| crystal | space group | system | method | remark | ΔEf(q = 0) with the Fermi energy at the VBM [eV] | ΔEf(q = -1) with the Fermi energy at the VBM [eV] |
|---|---|---|---|---|---|---|
| Y2Hf2O5Se2 | I4/mmm | Mg on Y's site, in the growth that favours it most | r²SCAN with HSE06 band edges | further charges may be stable | 1.84 | 1.97 |